Simulation summary

compound; symmetry; functional; remark; highest zone-center phonon frequency [cm⁻¹]
InGaWO6; P-421m; PET-OMat-S (machine-learned potential); without LO-TO splitting; 804
C2Cr4PZn; P-6m2; MACE-MPA-0 (machine-learned potential); without LO-TO splitting; 536
Cd2Mg2S3Se; Cm; PBEsol; without LO-TO splitting; 332
AgBiF2S; Cmcm; PET-MAD-S 1.6 (machine-learned potential); without LO-TO splitting; 384
GeNi3Te2; P63/mmc; LDA; without LO-TO splitting; 326
LaZnGa3; P21/m; PET-OMat-S (machine-learned potential); without LO-TO splitting; 219
Fr2HCl; R-3m; PBEsol; without LO-TO splitting; 532
Ag2Ca3Ge4; C2/m; MACE-MPA-0 (machine-learned potential); without LO-TO splitting; 210
Al2AuSc3; P4/mmm; PBEsol; without LO-TO splitting; 279
Al2B6Mg; P6/mmm; SevenNet-l3i5 (machine-learned potential); without LO-TO splitting; 947
GaInS2; C2/c; WC; without LO-TO splitting; 386
AlCu2Ta; P4mm; PBEsol; without LO-TO splitting; 316
LaMn2NSi; Cmcm; PET-OMat-S (machine-learned potential); "not the ground state; without LO-TO splitting"; 609
Cd4HgS3Te2; Cm; Stillinger-Weber (force field); without LO-TO splitting; 364
In2Ti3; R-3m; PBEsol; without LO-TO splitting; 235
IrNi5; C2/m; PBEsol; without LO-TO splitting; 282
Co8Sn; I4/mmm; MACE-MPA-0 (machine-learned potential); without LO-TO splitting; 233
Pd4P; I41/a; MACE-MPA-0 (machine-learned potential); without LO-TO splitting; 313
AuGa5Ti6; Immm; PBEsol; without LO-TO splitting; 288
Sc3RhPd2Ga3; P-62m; SevenNet-0 (machine-learned potential); without LO-TO splitting; 198
Mo6NbTa2W3; Immm; PET-OMat-S (machine-learned potential); without LO-TO splitting; 254
CaP2Zr; R3m; PBEsol; without LO-TO splitting; 330
Lu2O7Zr2; C2/m; SevenNet-l3i5+D3(BJ) (machine-learned potential); without LO-TO splitting; 865
BaO6Ru2Sr; I-42m; PBEsol; without LO-TO splitting; 644